{"compound": "Ti5VC2N4", "space_group": "Cm", "method": "r2SCAN", "length of lattice vector a [Å]": 9.947, "lattice parameter b [Å]": 2.997, "cell length c [Å]": 8.480}
{"compound": "In5Ga3P6As2", "space_group": "Pm", "system": "neutral antisite gallium on the indium sublattice (Ga(In)) (site 2 of 5), supercell size: 32 atoms, reference: pure elements", "method": "MS0", "remark": "doubtful: it includes the strain energy of another functional's geometry", "defect formation energy [eV]": -0.23}
{"compound": "LaCu5", "space_group": "F-43m", "system": "neutral copper vacancy defect (v(Cu)) (16-fold site), 24-site supercell, μ_La at the La-rich limit", "method": "PBEsol", "defect formation energy [eV]": 0.82}
{"compound": "Mg3Y3Ir2Au", "system": "film, in (10-10) orientation,, slab thickness of about 13 Å, surface indexed in the ordered cell", "method": "BLYP", "DOS near EF (about ±0.2 eV) [states/eV per atom]": 0.611}